Computed values

At the r2SCAN level, TiSn<sub>3</sub>O<sub>8</sub> (Cmmm, no. 65) shows an electronic permittivity of 4.66, a lowest optical vibration at Γ of 126 cm⁻¹ and a highest vibration at Γ, with the longitudinal shift of 772 cm⁻¹. According to r2SCAN, CaGeN<sub>2</sub> (Pna2<sub>1</sub>, no. 33) has a hydrostatic piezoelectric coefficient of 9.9 pC/N, a least principal strain coefficient in a field along the polar axis of -13.9 pC/N, a largest piezoelectric shear coefficient of 27.5 pC/N, a largest coupling of a shear thickness vibration of 12.2 % and a sensing figure of a clamped film of 13.4 GV/m.